Calculated properties

In the lab, unstrained SnS2 (CdI2 type, P-3m1) shows a refractive index of 2.72 (single crystal, at 2100 nm, in the basal plane, 300 K, reflectivity). Within DFT-LDA, 4H-SnS2 in P63mc (+2% uniaxial strain along [11-20], other dimensions held) is found to have an E_onset (α = 10 μm⁻¹) of 2.361 eV, a 589 nm reflectivity of 29.66 %, a real refractive index (589 nm) of 3.348, an extinction coefficient κ (λ = 589 nm) of 0.365, a real refractive index (193 nm) of 2.275 and an extinction coefficient κ (λ = 193 nm) of 2.565.
Zn3Se2Te in I-4m2 (+1% uniaxial strain along [100]) was studied in PBE0-1/3, where its E_onset (α = 10 μm⁻¹) equals 4.314 eV, its 589 nm reflectivity equals 17.98 %, its real refractive index (589 nm) equals 2.472, its extinction coefficient κ (λ = 589 nm) equals 0.000, its real refractive index (193 nm) equals 3.085 and its extinction coefficient κ (λ = 193 nm) equals 1.208.
InScC₃N₆ in Cm was studied in r2SCAN meta-GGA, where its E_onset (α = 10 μm⁻¹) equals 3.312 eV, its 589 nm reflectivity equals 18.72 %, its real refractive index (589 nm) equals 2.526, its extinction coefficient κ (λ = 589 nm) equals 0.001, its real refractive index (193 nm) equals 1.995 and its extinction coefficient κ (λ = 193 nm) equals 0.998.
chalcopyrite magnesium silicon arsenide (+1.5% shear strain between [100] and [001]) was studied in DFT (PBEsol), where its E_onset (α = 10 μm⁻¹) equals 2.150 eV, its 589 nm reflectivity equals 40.56 %, its real refractive index (589 nm) equals 4.479, its extinction coefficient κ (λ = 589 nm) equals 0.348, its real refractive index (193 nm) equals 1.265 and its extinction coefficient κ (λ = 193 nm) equals 2.529.
Within HSE06 hybrid DFT, ZrHfSi₄C₆ in Cm is found to have an E_onset (α = 10 μm⁻¹) of 2.923 eV, a 589 nm reflectivity of 29.39 %, a real refractive index (589 nm) of 3.367, an extinction coefficient κ (λ = 589 nm) of 0.032, a real refractive index (193 nm) of 2.100 and an extinction coefficient κ (λ = 193 nm) of 1.754.
TiHfSr₂O₆ in P4/mmm was studied in DFT (PBEsol), where its E_onset (α = 10 μm⁻¹) equals 3.150 eV, its 589 nm reflectivity equals 18.51 %, its real refractive index (589 nm) equals 2.510, its extinction coefficient κ (λ = 589 nm) equals 0.005, its real refractive index (193 nm) equals 2.591 and its extinction coefficient κ (λ = 193 nm) equals 0.970.
HfCdN₂ in I4₁/amd (on the lattice of ZnHfN2) was studied in r2SCAN meta-GGA, where its E_onset (α = 10 μm⁻¹) equals 3.467 eV, its 589 nm reflectivity equals 25.58 %, its real refractive index (589 nm) equals 3.046, its extinction coefficient κ (λ = 589 nm) equals 0.000, its real refractive index (193 nm) equals 2.233 and its extinction coefficient κ (λ = 193 nm) equals 1.393.
Experimentally, ZnGeP2 (chalcopyrite, I-42d) has a refractive index of 3.1 (mid-infrared). Within HSE06 hybrid DFT, ZnGeP₂ (ZGP) in Aem2 is found to have an E_onset (α = 10 μm⁻¹) of 2.735 eV, a 589 nm reflectivity of 30.65 %, a real refractive index (589 nm) of 3.475, an extinction coefficient κ (λ = 589 nm) of 0.128, a real refractive index (193 nm) of 2.187 and an extinction coefficient κ (λ = 193 nm) of 2.634.
MnGa2Se4 in I-4 was studied in DFT (PBEsol), where its E_onset (α = 10 μm⁻¹) equals 2.231 eV, its 589 nm reflectivity equals 32.83 %, its real refractive index (589 nm) equals 3.665, its extinction coefficient κ (λ = 589 nm) equals 0.252, its real refractive index (193 nm) equals 1.863 and its extinction coefficient κ (λ = 193 nm) equals 1.998.
In the lab, MgSiO3 (enstatite) shows a refractive index of 1.66 (at 589 nm, single listed value). akimotoite (magnesium metasilicate) was studied in DFT (PBEsol), where its E_onset (α = 10 μm⁻¹) equals 6.897 eV, its 589 nm reflectivity equals 8.252 %, its real refractive index (589 nm) equals 1.806, its extinction coefficient κ (λ = 589 nm) equals 0.000, its real refractive index (193 nm) equals 2.111 and its extinction coefficient κ (λ = 193 nm) equals 0.106.
BaZrO₃ (BZO) in I4/mcm (+4.5% shear strain between [100] and [001]) was studied in r2SCAN meta-GGA, where its E_onset (α = 10 μm⁻¹) equals 4.534 eV, its 589 nm reflectivity equals 13.68 %, its real refractive index (589 nm) equals 2.174, its extinction coefficient κ (λ = 589 nm) equals 0.000, its real refractive index (193 nm) equals 2.662 and its extinction coefficient κ (λ = 193 nm) equals 1.020.
LaSeH in P6̄m2 was studied in GW (G₀W₀@r2SCAN) (remark: doubtful: the result may have an error that comes from the set-up or the analysis), where its E_onset (α = 10 μm⁻¹) equals 4.267 eV, its 589 nm reflectivity equals 20.15 %, its real refractive index (589 nm) equals 2.629, its extinction coefficient κ (λ = 589 nm) equals 0.000, its real refractive index (193 nm) equals 2.600 and its extinction coefficient κ (λ = 193 nm) equals 1.904.
Within HSE06 hybrid DFT, Zn₃MgSe₂Te₂ in Cmm2 is found to have an E_onset (α = 10 μm⁻¹) of 3.432 eV, a 589 nm reflectivity of 21.50 %, a real refractive index (589 nm) of 2.729, a real refractive index (193 nm) of 2.167 and an extinction coefficient κ (λ = 193 nm) of 2.168.
Within r2SCAN meta-GGA, ZnSr₂F₆ in I4/mmm is found to have an E_onset (α = 10 μm⁻¹) of 7.471 eV, a 589 nm reflectivity of 4.353 %, a real refractive index (589 nm) of 1.527, an extinction coefficient κ (λ = 589 nm) of 0.000, a real refractive index (193 nm) of 1.724 and an extinction coefficient κ (λ = 193 nm) of 0.003.
Sn₂CaS₃ in P3̄m1 was studied in DFT-LDA, where its E_onset (α = 10 μm⁻¹) equals 1.828 eV, its 589 nm reflectivity equals 41.86 %, its real refractive index (589 nm) equals 4.518, its extinction coefficient κ (λ = 589 nm) equals 0.799, its real refractive index (193 nm) equals 1.047 and its extinction coefficient κ (λ = 193 nm) equals 1.858.
Ca3CdZn2N2As2 in Pm was studied in DFT (PBEsol), where its E_onset (α = 10 μm⁻¹) equals 1.764 eV, its 589 nm reflectivity equals 39.89 %, its real refractive index (589 nm) equals 4.244, its extinction coefficient κ (λ = 589 nm) equals 0.862, its real refractive index (193 nm) equals 1.332 and its extinction coefficient κ (λ = 193 nm) equals 1.845.
AlGa₄CuTe₈ in P4̄2m (-3% uniaxial strain along [001]) was studied in DFT (PBEsol), where its E_onset (α = 10 μm⁻¹) equals 1.319 eV, its 589 nm reflectivity equals 38.59 %, its real refractive index (589 nm) equals 3.907, its extinction coefficient κ (λ = 589 nm) equals 1.170, its real refractive index (193 nm) equals 1.216 and its extinction coefficient κ (λ = 193 nm) equals 2.234.
GeSiO₃ in Pm3̄m was studied in rev-vdW-DF2+U, where its E_onset (α = 10 μm⁻¹) equals 3.528 eV, its 589 nm reflectivity equals 22.73 %, its real refractive index (589 nm) equals 2.822, its extinction coefficient κ (λ = 589 nm) equals 0.000, its real refractive index (193 nm) equals 1.945 and its extinction coefficient κ (λ = 193 nm) equals 1.736.
Mg2SnSiAs4 in I-4 (+2% biaxial strain in the (100) plane) was studied in mTASK, where its E_onset (α = 10 μm⁻¹) equals 2.708 eV, its 589 nm reflectivity equals 24.93 %, its real refractive index (589 nm) equals 2.995, its extinction coefficient κ (λ = 589 nm) equals 0.000, its real refractive index (193 nm) equals 2.050 and its extinction coefficient κ (λ = 193 nm) equals 2.106.
Within HSE06 hybrid DFT, KAsN₂ in Fd3̄m is found to have an E_onset (α = 10 μm⁻¹) of 4.153 eV, a 589 nm reflectivity of 11.87 %, a real refractive index (589 nm) of 2.051, an extinction coefficient κ (λ = 589 nm) of 0.003, a real refractive index (193 nm) of 2.239 and an extinction coefficient κ (λ = 193 nm) of 0.634.
Within evGW@r2SCAN, InB3N2P2 in Pmm2 (+3% biaxial strain in the (010) plane, other dimensions held) is found to have an E_onset (α = 10 μm⁻¹) of 1.230 eV, a 589 nm reflectivity of 32.72 %, a real refractive index (589 nm) of 3.076, an extinction coefficient κ (λ = 589 nm) of 1.294, a real refractive index (193 nm) of 2.337 and an extinction coefficient κ (λ = 193 nm) of 0.645.
Within r2SCAN meta-GGA, Li₄K₂SbAs in Pmm2 (+2.25% biaxial strain in the (001) plane) is found to have an E_onset (α = 10 μm⁻¹) of 2.478 eV, a 589 nm reflectivity of 24.93 %, a real refractive index (589 nm) of 2.987, a real refractive index (193 nm) of 0.880 and an extinction coefficient κ (λ = 193 nm) of 1.474.
CaLi4P2 in R-3m was studied in HSE06 hybrid DFT, where its E_onset (α = 10 μm⁻¹) equals 3.065 eV, its 589 nm reflectivity equals 23.68 %, its real refractive index (589 nm) equals 2.896, its extinction coefficient κ (λ = 589 nm) equals 0.000, its real refractive index (193 nm) equals 1.993 and its extinction coefficient κ (λ = 193 nm) equals 1.982.
Within r2SCAN meta-GGA, CuPt-ordered GaInAs₂ in R3m is found to have an E_onset (α = 10 μm⁻¹) of 1.821 eV, a 589 nm reflectivity of 40.32 %, a real refractive index (589 nm) of 4.188, an extinction coefficient κ (λ = 589 nm) of 1.074, a real refractive index (193 nm) of 1.222 and an extinction coefficient κ (λ = 193 nm) of 2.562.
AgCa₂LiCl₆ in R3 (at 1 GPa) was studied in HSEsol, where its E_onset (α = 10 μm⁻¹) equals 6.426 eV, its 589 nm reflectivity equals 7.546 %, its real refractive index (589 nm) equals 1.758, its extinction coefficient κ (λ = 589 nm) equals 0.000, its real refractive index (193 nm) equals 2.312 and its extinction coefficient κ (λ = 193 nm) equals 0.141.
stannite Cu2ZnSiS4 in I-42m (+1.6% biaxial strain in the (110) plane, other dimensions held) was studied in HSE06 hybrid DFT, where its E_onset (α = 10 μm⁻¹) equals 3.853 eV, its 589 nm reflectivity equals 18.23 %, its real refractive index (589 nm) equals 2.490, its extinction coefficient κ (λ = 589 nm) equals 0.000, its real refractive index (193 nm) equals 2.533 and its extinction coefficient κ (λ = 193 nm) equals 1.459.
Ga₃Sc₅N₈ in C222 was studied in DD-RSH-CAM, where its E_onset (α = 10 μm⁻¹) equals 3.528 eV, its 589 nm reflectivity equals 23.73 %, its real refractive index (589 nm) equals 2.899, its extinction coefficient κ (λ = 589 nm) equals 0.000, its real refractive index (193 nm) equals 2.749 and its extinction coefficient κ (λ = 193 nm) equals 1.387.
In the lab, Kr (solid, Fm-3m) shows a refractive index of 1.346 (at 546.1 nm, solid at the triple point). Within r2SCAN+D3(BJ), Kr (krypton) in Fm3̄m is found to have an E_onset (α = 10 μm⁻¹) of 8.714 eV, a 589 nm reflectivity of 3.400 %, a real refractive index (589 nm) of 1.452, an extinction coefficient κ (λ = 589 nm) of 0.000, a real refractive index (193 nm) of 1.564 and an extinction coefficient κ (λ = 193 nm) of 0.000.
Experiment gives unstrained SiC (6H, P63mc) a refractive index of 2.6 (visible range). 6H-carborundum in P6₃mc (+2.25% shear strain between [1-100] and [11-20]) was studied in B3PW91, where its E_onset (α = 10 μm⁻¹) equals 5.876 eV, its 589 nm reflectivity equals 18.27 %, its real refractive index (589 nm) equals 2.493, its extinction coefficient κ (λ = 589 nm) equals 0.000, its real refractive index (193 nm) equals 3.499 and its extinction coefficient κ (λ = 193 nm) equals 0.289.
Within r2SCAN meta-GGA, AgSrBaP in F4̄3m is found to have an E_onset (α = 10 μm⁻¹) of 0.875 eV, a 589 nm reflectivity of 27.90 %, a real refractive index (589 nm) of 2.574, an extinction coefficient κ (λ = 589 nm) of 1.228, a real refractive index (193 nm) of 1.225 and an extinction coefficient κ (λ = 193 nm) of 1.734.
Measurements on unstrained KCdF3 (Pnma) find a refractive index of 1.46 (at 589 nm). Within r2SCAN meta-GGA, cubic potassium cadmium trifluoride (on the lattice of RbCdF3) is found to have an E_onset (α = 10 μm⁻¹) of 5.848 eV, a 589 nm reflectivity of 3.622 %, a real refractive index (589 nm) of 1.470, an extinction coefficient κ (λ = 589 nm) of 0.000, a real refractive index (193 nm) of 1.713 and an extinction coefficient κ (λ = 193 nm) of 0.283.
Within MN15, SnAg₂SrS₃Se in P2₁ is found to have an E_onset (α = 10 μm⁻¹) of 4.211 eV, a 589 nm reflectivity of 16.52 %, a real refractive index (589 nm) of 2.370, an extinction coefficient κ (λ = 589 nm) of 0.000, a real refractive index (193 nm) of 2.595 and an extinction coefficient κ (λ = 193 nm) of 1.289.